Simulation summary

compound  symmetry  system  theory  result  experiment
zinc-blende ZnS  F-43m  +1.5% biaxial strain in the (001) plane  GGA-PBE  me* 0.18 m_e  unstrained ZnS (zincblende, F-43m): electron mass = 0.34 m_e (average mass at zone centre)
wurtzite gallium nitride  P63mc, no. 186  (11-20) biaxial strain, ε = +1.6%  HSE06@PBE  calculated Eg^dir 2.887 eV  unstrained GaN (wurtzite, P63mc): band gap = 3.39 eV (298 K)